Calculated properties

| crystal | case | functional | remark | (+5/+2) charge transition level above the VBM of amorphous ZrO2 [eV] |
|---|---|---|---|---|
| an O vacancy with added N near the interface of amorphous ZrO2 on amorphous Al2O3 | 0.1 Å into the amorphous Al2O3 from interface 1 | DFT-HSE06 | one site in one model; the passivant doesn't stay bonded at the defect; includes a wider rearrangement of the stack; an unsure charge correction; its depth differs with its charge; this method missed its lab check | 1.07 |